Simulation summary

[PBEsol] YScTa2O8 (P2, monoclinic): unit-cell parameter a = 4.956 Å, lattice parameter b = 5.646 Å, length of lattice vector c = 5.174 Å
[LDA] RuCoAl2 (P2_1, monoclinic): mean atomic volume = 13 Å^3/atom
[PET-OMat-S (machine-learned potential)] Ti2CoCu (P21/m): formation energy per atom = -0.2 eV/atom
[LDA] zirconia, slab model of the (010) surface, ≈8-Å-thick layer: calculated band gap = 2.4 eV